Simulation summary

Q: What does HSE06 (partly with r2SCAN force constants) + T-matrix and Boltzmann transport give for a Bi atom occupying a Si lattice site in 4H-SiC (4H polytype, hexagonal (h) Si site, charge +1, no free-carrier scattering, 1e20 defects/cm³) (remark: the same calculation in r2SCAN missed its lab check on dopants that give free carriers; the defect's scattering is probably a little low; from a small supercell, whose images affect the defect strongly)?
A: The average phonon-defect scattering rate at 2 THz is 6.4 ns⁻¹, the average phonon-defect scattering rate at 3 THz is 180 ns⁻¹, the average phonon-defect scattering rate at 4 THz is 630 ns⁻¹, the average phonon-defect scattering rate at 6 THz is 82 ns⁻¹, the average phonon-defect scattering rate at 8 THz is 65 ns⁻¹ and the average phonon-defect scattering rate at 12 THz is 75 ns⁻¹.